## tetragonal LaCuGe2Si (space group I4mm, tetragonal)
r²SCAN results
energy of formation: -0.44 eV per atom